Computed values

- F⁻ attack on a GeH(SiH3)F-SiH3 cluster representing SiGe with Ge–Si bond rupture in aqueous medium, 3 further explicit waters, etchant at 1 mol/L, associative path: r2SCAN-D4/SMD//B3LYP-D4 (remark: this method missed its lab check) ΔG(separated reactants → reactant complex) at 25 °C 22.7 kJ/mol, relative Gibbs energy of TS1 (Ge-F formation, 25 °C, separated reactants taken as zero) 28.1 kJ/mol, relative free energy ΔG of the adduct IM1 at 25 °C (separated reactants taken as zero) 9.5 kJ/mol, Gibbs energy of the 2nd intermediate with respect to the infinitely separated reactants at 25 °C (bond ruptured, new group attached to the centre) 135.1 kJ/mol, ΔG(TS3, H transfer) vs. separated reactants at 25 °C 131.2 kJ/mol, Gibbs energy ΔG of the post-reactive complex relative to the reactants at infinite separation (25 °C) -0.1 kJ/mol